AgCuAl2Se4(100) slab in No. 121, 14.0 Å thick layer | HSE06 | valence band maximum below the vacuum level: 6.17 eV
Na4GaI5(010) slab in No. 12, 9.1 Å thick layer | PBEsol | valence band maximum below the vacuum level: 5.08 eV
Pt2Se3Te in P21/m, sheet, 1 layer | LDA | valence band maximum below the vacuum level: 5.41 eV
MgSn5Te6(010) slab in No. 12, 13.2 Å thick layer | HISS | valence band maximum below the vacuum level: 4.94 eV
Hf3S2SeTe3, neutral S monovacancy (V_S) in a sheet, supercell size: 36 atoms | HSE12 (remark: doubtful: the k-mesh, or the interpolation on it, may be too coarse) | valence band maximum below the vacuum level: 4.56 eV
B5P2AsSb2(010) slab in No. 44, 6.8 Å thick layer | r2SCAN+SOC | valence band maximum below the vacuum level: 4.94 eV
CuGeNO(010) slab in No. 26, 20.2 Å thick layer | r²SCAN | valence band maximum below the vacuum level: 5.64 eV
ordered GaTe0.5Se0.5 in No. 156, free-standing 2D crystal, 1-layer | LDA (remark: doubtful) | valence band maximum below the vacuum level: 5.16 eV
scandium tantalate(100) slab in No. 31, 5.9 Å thick layer | HSE06 | valence band maximum below the vacuum level: 7.95 eV
CaMnF6 in C2/m, (010) surface, 14.3 Å film | LDA | valence band maximum below the vacuum level: 7.28 eV
Li2PbGeS3Se(010) slab in No. 8, 18.4 Å thick layer | HSE06 | valence band maximum below the vacuum level: 5.67 eV
Sn3PtS8 in R-3m, sheet, 1 layer | r2SCAN+D3(BJ) | valence band maximum below the vacuum level: 6.75 eV
Cs2MoOF5, (100)-oriented film, t_film ≈ 10 Å, surface ∥ parent {110}_cubic, outermost F → Cl | PBEsol | valence band maximum below the vacuum level: 5.03 eV
PdN2O6 in No. 14, free-standing 2D crystal, 1-layer | rVV10 | valence band maximum below the vacuum level: 7.17 eV
Na4BaAs2(11-20) slab in No. 166, 12.5 Å thick layer | HSEsol | valence band maximum below the vacuum level: 3.58 eV
SrGeN2(001) slab in No. 14, 10.5 Å thick layer | HSE12s+SOC | valence band maximum below the vacuum level: 3.85 eV
Sn2Te5 in C2/m, (010) surface, 6.4 Å film | PBEsol | valence band maximum below the vacuum level: 4.32 eV
Ruddlesden-Popper Ba2SnO4 in I4/mmm, (100) surface, 4.2 Å film | r²SCAN | valence band maximum below the vacuum level: 4.29 eV
Li3AlGa2O6(010) slab in No. 8, 9.2 Å thick layer | PBEsol | valence band maximum below the vacuum level: 6.08 eV
Sc5SbSe5, (100)-oriented film, ~12 Å thick, indexed on the ordered crystal's axes, outermost Sc replaced by Bi | r²SCAN | valence band maximum below the vacuum level: 4.08 eV
CsVSSe2(010) slab in No. 2, 6.6 Å thick layer | r²SCAN | valence band maximum below the vacuum level: 4.24 eV
chromium disulfide in No. 160, free-standing 2D crystal, 2-layer | LDA (remark: doubtful) | valence band maximum below the vacuum level: 5.80 eV
La2OS2(010) slab in No. 36, 7.6 Å thick layer | r²SCAN | valence band maximum below the vacuum level: 4.95 eV
ordered Mg0.4Cd0.6Te(100) slab in No. 44, 9.2 Å thick layer | PBEsol | valence band maximum below the vacuum level: 5.54 eV
ordered AlP0.5As0.5(11-20) slab in No. 187, 5.5 Å thick layer | r²SCAN | valence band maximum below the vacuum level: 5.66 eV
ordered Sr0.5Ca0.5Te2(100) slab in No. 125, 13.7 Å thick layer | sX-LDA | valence band maximum below the vacuum level: 5.09 eV
PbSn2Se2Te(11-20) slab in No. 156, 8.6 Å thick layer | HISS+SOC | valence band maximum below the vacuum level: 5.07 eV
ordered BeHg0.5Zn0.5Te2(11-20) slab in No. 156, 10.4 Å thick layer | HSE06 | valence band maximum below the vacuum level: 5.50 eV
Y2LuScO6(11-20) slab in No. 187, 5.4 Å thick layer | PBEsol | valence band maximum below the vacuum level: 4.37 eV
ZnAlAsS in R3m, (11-20) surface, 5.9 Å film | r2SCAN+rVV10 | valence band maximum below the vacuum level: 5.81 eV
YBiO3(0001) slab in No. 148, 4.9 Å thick layer | MS1 | valence band maximum below the vacuum level: 3.00 eV
La2SnI2 in No. 164, free-standing 2D crystal, 2-layer | r2SCAN+D3(BJ) | valence band maximum below the vacuum level: 4.62 eV